DFT results

Compound & Symmetry & Functional & Formation enthalpy [eV atom⁻¹] \\
\hline
hexagonal Tc$_2$Cr$_3$C$_4$ & P6$_3$/mmc, #194 & r2SCAN meta-GGA & 0.05 \\
trigonal Bi$_3$Ni$_2$Zr$_2$K & P$\bar{3}$m1, #164 & r2SCAN meta-GGA & -0.41 \\